Calculated properties

rev-vdW-DF2 gives fluorite-type cobalt disilicide a density of states within about 0.4 eV of the Fermi energy of 0.342 states/eV per atom.
optB88-vdW predicts that a neutral W-on-Se antisite defect (site 2 of 4) in NbW3Se8 (P-6m2) (36-atom host supercell) has a density of states within about 0.4 eV of the Fermi energy of 0.327 states/eV per atom.
GGA-PBE predicts that neutral interstitial C in V6O7F5 (Amm2) (36-atom host supercell) has a density of states within about 0.4 eV of the Fermi energy of 0.469 states/eV per atom, a spin polarization near EF of 97.86 %, a total spin magnetic moment of the cell of 20 Bohr magnetons and a max. atomic spin moment ms of 2.018 Bohr magnetons.
r²SCAN predicts that TiAl (P-6m2) has a density of states within about 0.4 eV of the Fermi energy of 1.008 states/eV per atom.
GGA-PBEsol gives a neutral N monovacancy (next to 4 Hf and 2 Zr) in HfZr2N3 (I4/mmm) (30-atom host supercell) a density of states within about 0.4 eV of the Fermi energy of 0.332 states/eV per atom.
GGA-PBE gives Hf2MoSiC4 (P3m1) a density of states within about 0.4 eV of the Fermi energy of 0.523 states/eV per atom.
revPBE+D3(BJ) predicts that a neutral Li-on-Ag antisite defect (next to 1 Bi, 3 In and 10 Li) in Li4Ag2InBi (R3m) (32-atom host supercell) has a density of states within about 0.4 eV of the Fermi energy of 0.257 states/eV per atom.
WC gives Ti-site Zr in ordered Hf0.5Ti0.5Si (Pmn21) (25% Zr-doped) a density of states within about 0.4 eV of the Fermi energy of 0.336 states/eV per atom.
optB88-vdW gives a neutral Te-on-Se antisite defect (site 1 of 4) in TaW3Se4Te4 (P3m1) (36-atom host supercell) a density of states within about 0.4 eV of the Fermi energy of 0.227 states/eV per atom.
GGA-PBE gives palladium monosilicide (P213) (remark: doubtful: the average over energy may be far from the value at the Fermi level itself, and can even change the other way) a density of states within about 0.4 eV of the Fermi energy of 0.386 states/eV per atom.
GGA-PBEsol predicts that a neutral Fe-on-Sn antisite defect in Ru2FeSn (Fm-3m) (32-atom host supercell) has a density of states within about 0.4 eV of the Fermi energy of 0.819 states/eV per atom, a spin polarization near EF of 29.02 %, a total spin magnetic moment of the cell of 35.77 Bohr magnetons and a max. atomic spin moment ms of 3.014 Bohr magnetons.
PBE+D3(BJ) gives Mo-site Sb in MoVS4 (P-6m2) (1-in-4 replacement) a density of states within about 0.4 eV of the Fermi energy of 0.434 states/eV per atom, a spin polarization near EF of -17.32 %, a total spin magnetic moment of the cell of 2.794 Bohr magnetons and a max. atomic spin moment ms of 0.700 Bohr magnetons.
PW91 gives Si-site Ga in TaIrSi (Pnma) (25% Ga-doped) a density of states within about 0.4 eV of the Fermi energy of 0.411 states/eV per atom.
GGA-PBE predicts that SrPd3Pt2 (Cmmm) has a density of states within about 0.4 eV of the Fermi energy of 0.800 states/eV per atom and a ΔH_mix relative to SrPt5 (P6/mmm) and SrPd5 (P6/mmm) of -32.76 meV/atom.
GGA-PBEsol predicts that Si-site Ga in CsCl-type ruthenium monosilicide (1-in-16 replacement) has a density of states within about 0.4 eV of the Fermi energy of 0.153 states/eV per atom.
GGA-PBE predicts that Nb6CN2 (P312) has a density of states within about 0.4 eV of the Fermi energy of 0.384 states/eV per atom and a ΔH_mix relative to Nb2N (P-31m) and Nb2C (P-31m) of -21.80 meV/atom.